Simulation summary

HSE06 ΔSCF on r2SCAN+rVV10 geometries gives a C atom (in a molecule with no bond to the surface; bonded to 2 O and C) of intact adsorbed CF3COOH on OH/H-terminated Si(100)-(2×1) (one of each per dimer, all OH on the same side of the dimer row) (adsorbate coverage of 0.85 per nm²) (remark: the surface is metastable, as it has a lower form; at best metastable, as a reacted form is lower; less sure, as electrons probably drifted into a level that the hole pulls down; a charge-transfer final state, so the main line may lie higher) a C 1s core-level binding energy (CLBE, from the surface's pre-adsorption vacuum level, aligned to one measured peak) of 293.62 eV. r2SCAN+rVV10 gives the reaction H(g) + SiH3* → SiH2* + H2(g) (abstraction by a radical) at a surface C atom on otherwise H-covered diamond(110) (a neighbouring C bears H, 1.07 nm² cell) (remark: this method missed its lab check on barriers; no saddle was found) a reaction barrier referenced to the starting point of the path of 0.00 eV and an overall barrier height, largest energy difference between any state and a later, higher one, counting desorption of 0.05 eV.